First-principles data

| compound | symmetry | theory | result |
|---|---|---|---|
| As5AuLa6 | #12 | r2SCAN+rVV10 | bare intraband plasma frequency ħω_p 1.73 eV; minimum unscreened plasma energy over polarizations 1.58 eV; lowest-energy plasmon 10.88 eV; solar absorptance of an opaque sample 64 %; luminous transmittance T_lum for a 10 nm thin film 38 %; hyperbolic spectral bandwidth Δ(ħω) 0.00 eV |
| Hf4S8Sr | #12 | r2SCAN+rVV10 | bare intraband plasma frequency ħω_p 2.98 eV; minimum unscreened plasma energy over polarizations 0.17 eV; lowest-energy plasmon 1.48 eV; transparency window width above the plasmon energy 1.13 eV; solar absorptance of an opaque sample 67 %; luminous transmittance T_lum for a 10 nm thin film 90 % |
| BIrMgPd2 | #123 | DFT-r2SCAN | bare intraband plasma frequency ħω_p 1.58 eV; minimum unscreened plasma energy over polarizations 1.45 eV; lowest-energy plasmon 15.49 eV; localised surface plasmon Q factor (−ε1/ε2) for 633 nm light 0.03; solar absorptance of an opaque sample 40 %; luminous transmittance T_lum for a 10 nm thin film 18 % |
| Rh2Zr3 | #123 | DFT-r2SCAN | bare intraband plasma frequency ħω_p 4.31 eV; minimum unscreened plasma energy over polarizations 3.20 eV; lowest-energy plasmon 11.87 eV; localised surface plasmon Q factor (−ε1/ε2) for 633 nm light 0.47; solar absorptance of an opaque sample 37 %; luminous transmittance T_lum for a 10 nm thin film 32 % |
| GaSY2 | #63 | DFT-r2SCAN | bare intraband plasma frequency ħω_p 3.25 eV; minimum unscreened plasma energy over polarizations 2.62 eV; lowest-energy plasmon 16.22 eV; localised surface plasmon Q factor (−ε1/ε2) for 633 nm light 0.11; solar absorptance of an opaque sample 50 %; luminous transmittance T_lum for a 10 nm thin film 43 % |
| Pt5SiSn | #123 | DFT-r2SCAN | bare intraband plasma frequency ħω_p 2.86 eV; minimum unscreened plasma energy over polarizations 2.64 eV; lowest-energy plasmon 20.99 eV; localised surface plasmon Q factor (−ε1/ε2) for 633 nm light 0.09; solar absorptance of an opaque sample 40 %; luminous transmittance T_lum for a 10 nm thin film 17 % |
| Ti2NbGa | Cmcm | DFT-r2SCAN | bare intraband plasma frequency ħω_p 3.13 eV; minimum unscreened plasma energy over polarizations 3.02 eV; lowest-energy plasmon 18.51 eV; solar absorptance of an opaque sample 41 %; luminous transmittance T_lum for a 10 nm thin film 20 %; hyperbolic spectral bandwidth Δ(ħω) 0.00 eV |
| BaAg3Al5 | Cmcm | DFT-r2SCAN | bare intraband plasma frequency ħω_p 3.98 eV; minimum unscreened plasma energy over polarizations 3.20 eV; lowest-energy plasmon 11.34 eV; localised surface plasmon Q factor (−ε1/ε2) for 633 nm light 0.07; solar absorptance of an opaque sample 36 %; luminous transmittance T_lum for a 10 nm thin film 18 % |
| PtRhY | #74 | DFT-r2SCAN | bare intraband plasma frequency ħω_p 4.20 eV; minimum unscreened plasma energy over polarizations 3.98 eV; localised surface plasmon Q factor (−ε1/ε2) for 633 nm light 0.08; solar absorptance of an opaque sample 37 %; luminous transmittance T_lum for a 10 nm thin film 16 %; hyperbolic spectral bandwidth Δ(ħω) 0.00 eV |
| PPd2SiSr | #107 | DFT-r2SCAN | bare intraband plasma frequency ħω_p 4.44 eV; minimum unscreened plasma energy over polarizations 3.93 eV; lowest-energy plasmon 14.80 eV; localised surface plasmon Q factor (−ε1/ε2) for 633 nm light 0.22; solar absorptance of an opaque sample 48 %; luminous transmittance T_lum for a 10 nm thin film 45 % |
| Al9MgPd3 | #12 | DFT-r2SCAN | bare intraband plasma frequency ħω_p 4.27 eV; minimum unscreened plasma energy over polarizations 3.93 eV; lowest-energy plasmon 16.59 eV; localised surface plasmon Q factor (−ε1/ε2) for 633 nm light 0.29; solar absorptance of an opaque sample 30 %; luminous transmittance T_lum for a 10 nm thin film 13 % |
| Ag2Al5Zn4 | #55 | DFT-r2SCAN | bare intraband plasma frequency ħω_p 6.75 eV; minimum unscreened plasma energy over polarizations 5.22 eV; lowest-energy plasmon 13.96 eV; localised surface plasmon Q factor (−ε1/ε2) for 633 nm light 1.6; solar absorptance of an opaque sample 15 %; luminous transmittance T_lum for a 10 nm thin film 13 % |
| GaScZn | #187 | DFT-r2SCAN | bare intraband plasma frequency ħω_p 5.14 eV; minimum unscreened plasma energy over polarizations 4.83 eV; lowest-energy plasmon 7.30 eV; localised surface plasmon Q factor (−ε1/ε2) for 633 nm light 0.01; solar absorptance of an opaque sample 46 %; luminous transmittance T_lum for a 10 nm thin film 33 % |
| Al5Pt3Sr | #63 | DFT-r2SCAN | bare intraband plasma frequency ħω_p 4.50 eV; minimum unscreened plasma energy over polarizations 2.67 eV; lowest-energy plasmon 15.44 eV; localised surface plasmon Q factor (−ε1/ε2) for 633 nm light 0.88; solar absorptance of an opaque sample 35 %; luminous transmittance T_lum for a 10 nm thin film 40 % |
| ScMn6Ge6 | P6/mmm | DFT-r2SCAN | bare intraband plasma frequency ħω_p 2.08 eV; minimum unscreened plasma energy over polarizations 1.41 eV; lowest-energy plasmon 19.19 eV; solar absorptance of an opaque sample 46 %; luminous transmittance T_lum for a 10 nm thin film 25 %; hyperbolic spectral bandwidth Δ(ħω) 0.00 eV |
| Au5La6Ru | #71 | DFT-r2SCAN | bare intraband plasma frequency ħω_p 3.55 eV; minimum unscreened plasma energy over polarizations 3.34 eV; lowest-energy plasmon 10.85 eV; localised surface plasmon Q factor (−ε1/ε2) for 633 nm light 0.15; solar absorptance of an opaque sample 39 %; luminous transmittance T_lum for a 10 nm thin film 27 % |
| manganese nickel nitride antiperovskite | - | DFT-r2SCAN | bare intraband plasma frequency ħω_p 3.03 eV; lowest-energy plasmon 12.41 eV; solar absorptance of an opaque sample 47 %; luminous transmittance T_lum for a 10 nm thin film 24 %; absorptive part ε2 of the interband dielectric function averaged from 800 to 2500 nm 28 |
| ordered SrIn0.25Ga0.75 | #25 | DFT-r2SCAN | bare intraband plasma frequency ħω_p 2.78 eV; minimum unscreened plasma energy over polarizations 1.25 eV; lowest-energy plasmon 10.43 eV; localised surface plasmon Q factor (−ε1/ε2) for 633 nm light 0.10; solar absorptance of an opaque sample 51 %; luminous transmittance T_lum for a 10 nm thin film 39 % |
| RuTa5 | #123 | DFT-r2SCAN | bare intraband plasma frequency ħω_p 6.04 eV; minimum unscreened plasma energy over polarizations 4.11 eV; lowest-energy plasmon 22.50 eV; localised surface plasmon Q factor (−ε1/ε2) for 633 nm light 0.21; solar absorptance of an opaque sample 36 %; luminous transmittance T_lum for a 10 nm thin film 20 % |
| As3Ba2Pt | #69 | r2SCAN+rVV10 | bare intraband plasma frequency ħω_p 2.76 eV; minimum unscreened plasma energy over polarizations 1.36 eV; lowest-energy plasmon 11.32 eV; solar absorptance of an opaque sample 59 %; luminous transmittance T_lum for a 10 nm thin film 32 %; hyperbolic spectral bandwidth Δ(ħω) 0.00 eV |
| MnRhSb | F-43m | DFT-r2SCAN | bare intraband plasma frequency ħω_p 5.50 eV; lowest-energy plasmon 15.30 eV; solar absorptance of an opaque sample 47 %; luminous transmittance T_lum for a 10 nm thin film 37 %; absorptive part ε2 of the interband dielectric function averaged from 800 to 2500 nm 11 |
| MgRuSn | #129 | DFT-r2SCAN | bare intraband plasma frequency ħω_p 2.57 eV; minimum unscreened plasma energy over polarizations 1.33 eV; lowest-energy plasmon 16.59 eV; solar absorptance of an opaque sample 48 %; luminous transmittance T_lum for a 10 nm thin film 30 %; hyperbolic spectral bandwidth Δ(ħω) 0.01 eV |
| Ca2Ge3Pt | #69 | DFT-r2SCAN | bare intraband plasma frequency ħω_p 3.24 eV; minimum unscreened plasma energy over polarizations 2.44 eV; lowest-energy plasmon 14.70 eV; solar absorptance of an opaque sample 55 %; luminous transmittance T_lum for a 10 nm thin film 26 %; hyperbolic spectral bandwidth Δ(ħω) 0.00 eV |
| CoMn3 | #123 | DFT-r2SCAN | bare intraband plasma frequency ħω_p 3.65 eV; minimum unscreened plasma energy over polarizations 3.52 eV; lowest-energy plasmon 14.71 eV; solar absorptance of an opaque sample 46 %; luminous transmittance T_lum for a 10 nm thin film 16 %; hyperbolic spectral bandwidth Δ(ħω) 0.00 eV |